Within HSE06, monoclinic C18H15BrO3 in P21, monoclinic is found to have a calculated min. direct gap of 3.76 eV and a calculated band gap with SOC of 3.75 eV.
Within r2SCAN+rVV10, tetragonal At6Cs2Ta in I4/mmm, tetragonal is found to have a ΔE_hull of 0.0 meV atom⁻¹, a mass per unit volume of 6.95 g/cm3 and a formation energy E_f calculated with spin–orbit coupling (SOC) of -0.767 eV/atom.
monoclinic LaNi9Si3 in C2/m, monoclinic was studied in r²SCAN, where its worst-axis resistivity scaling figure of merit ρ0 × λ equals 23.9 ×10⁻¹⁶ Ω m².
ThTaN3 in Pm-3m was studied in HSE06, where its calculated min. direct gap equals 0.90 eV, its calculated band gap with SOC equals 0.60 eV and its calculated lowest direct bandgap including spin-orbit interaction equals 0.60 eV.
C3H10ClN3S in P-1 was studied in r²SCAN, where its bandgap (r2SCAN, SOC not included) equals 5.03 eV.
monoclinic C7H8O2S in P21/c, monoclinic was studied in r2SCAN with spin–orbit coupling, where its spin splitting ΔEVB equals 0.00 meV, its valence-band spin-splitting constant equals 0.00 eV Å, its magnitude of the conduction-band spin splitting equals 0.00 meV and its conduction band spin splitting parameter αc equals 0.00 eV Å.
orthorhombic B2CaLaNi2Pt6 in Cmmm, orthorhombic was studied in r²SCAN, where its average Ca Bader charge equals 1.44 e, its average La Bader charge equals 1.69 e, its average Ni Bader charge equals 0.07 e, its average Pt Bader charge equals -0.65 e and its average B Bader charge equals 0.32 e.
trigonal H12Ra3Rh2 in P-3m1, trigonal was studied in r²SCAN, where its E_form equals -0.56 eV/atom.